First-principles data

r²SCAN+rVV10 predicts that the (111) surface of RhNi3 [Pm-3m] (6.2 Å film) has a net moment of 0.96 μB/atom.

HSE06 gives the neutral Ar interstitial in Ba4 Cu3 O6 Se1 [Im-3m] (28-atom cell, μi = μi(pure element)) (remark: doubtful: it includes the strain energy of another functional's geometry) a defect formation energy of 4.29 eV.

PBEsol predicts that neutral Mg on the Cr site (11-fold site) in magnesium chromium phosphide (MgCr6P4) [P-6m2] (33-atom cell, μi = μi(pure element)) has a defect formation energy of 1.30 eV.

HSE06 predicts that Cl substituting for Se (site 1 of 4) in Cd3 Mg1 Se2 Te2 [P3m1] (substituted fraction x = 1/12) (remark: doubtful: it includes the strain energy of another functional's geometry) has a substitution energy of 0.80 eV.

r²SCAN+D3(BJ) gives As4 Ga5 P1 [I-4m2] a calculated smallest direct gap of 1.319 eV. Measurements on GaP0.2As0.8 (alloy, F-43m) find a band gap of 1.65 eV (300 K, direct, electroreflectance).

PET-MAD-S 1.6 (machine-learned potential) predicts that a neutral Sb vacancy (site 2 of 4) in In5GaAs2Sb4 [P1] (36-atom cell, from the pure elements) has a defect formation energy of 2.27 eV.

HSE06 predicts that the (010) surface of GaO [Immm] (6.0 Å film) has an electron affinity of 2.65 eV.

r2SCAN predicts that a sheet of indium aluminum telluride (InAlTe3) [R3m] (2 monolayers) has a density of states within about 0.2 eV of the Fermi level of 0.300 states/eV per atom.